Simulation summary

We ran the study of adsorption in HSE06 (starting from r²SCAN's structures) on the (10-11) surface of CaBe2P2 in P-3m1 and found that its ΔE_O* (HSE06) is 0.11 eV, its ΔE_S* (HSE06) is -0.46 eV and its E_ads(O) − E_ads(S) (HSE06) is 0.57 eV.

We ran the study of a defect (r²SCAN+rVV10, against HSE06's band edges) on interstitial Br in Cd2Sn2SbAs3 in C2 and found that its energy of formation of the defect with the Fermi energy at the gap centre, in the growth limit that favours it is 2.15 eV and its formation energy of the interstitial with the Fermi level at midgap, referenced to the pure element is 0.67 eV.